DFT results

[r2SCAN+rVV10] bare Ru(0001) surface, reaction Hf(NEtMe)4 → C12H31HfN4* + H* (by C-H scission; Hf(NEtMe)4 = tetrakis(ethylmethylamido)hafnium) at a full inhibitor layer of 3-hexyne (bound by hexyne → C6H9* + ½ H2; 3.2 per nm²), 1.57 nm² supercell: TS bond length of the reacting C–H pair = 1.54 Å, TS bond length of the reacting H–Ru pair = 2.48 Å, TS bond length of the reacting C–Ru pair = 2.31 Å